| formula | space group | system | theory | result |
|---|---|---|---|---|
| Sn<sub>8</sub>AgAu<sub>4</sub>Pd<sub>3</sub> | P-3m1 | Sb<sub>Sn</sub> defect (site 4 of 4), substituted fraction x = 1/24 | DFT (r2SCAN) | density of electronic states g(E) within roughly 0.4 eV on either side of the Fermi level 0.340 states/eV per atom |
| CrNiMo2B2 | Pnc2 | - | DFT (r2SCAN) | density of electronic states g(E) within roughly 0.4 eV on either side of the Fermi level 0.648 states/eV per atom; enthalpy of mixing ΔH<sub>mix</sub> from the P4/nbm end members CrMoB and NiMoB 25.07 meV/atom |
| CoIr<sub>2</sub>Mo | Amm2 | - | BEEF-vdW | density of electronic states g(E) within roughly 0.4 eV on either side of the Fermi level 0.748 states/eV per atom; spin polarization P close to the Fermi level 2.76 %; max. atomic spin moment m<sub>s</sub> 0.705 μB |
| Al<sub>5</sub>In | P4/mmm | Si<sub>Al</sub> defect (site 1 of 3), substituted fraction x = 1/20 | DFT (r2SCAN) | density of electronic states g(E) within roughly 0.4 eV on either side of the Fermi level 0.372 states/eV per atom |
| Y6Si2SbTe3 | P-1 | neutral Sb-on-Te antisite (site 1 of 2), 36-atom cell | DFT (r2SCAN) | density of electronic states g(E) within roughly 0.4 eV on either side of the Fermi level 0.182 states/eV per atom |
| SnSi7C2Ge6 | Imm2 | neutral Sn-on-Si antisite (next to 4 Ge), 32-atom cell | DFT (PBEsol) | density of electronic states g(E) within roughly 0.4 eV on either side of the Fermi level 0.251 states/eV per atom |
| A15 BiNb<sub>3</sub> | - | neutral V<sub>Nb</sub> defect, 32-atom supercell | DFT (PBEsol) | density of electronic states g(E) within roughly 0.4 eV on either side of the Fermi level 0.708 states/eV per atom |
| GaIn<sub>2</sub>Ti<sub>9</sub>N<sub>3</sub> | P-3m1 | - | DFT (PBEsol) | density of electronic states g(E) within roughly 0.4 eV on either side of the Fermi level 1.085 states/eV per atom; enthalpy of mixing ΔH<sub>mix</sub> from the Pm-3m end members Ti<sub>3</sub>InN and Ti<sub>3</sub>GaN 3.395 meV/atom |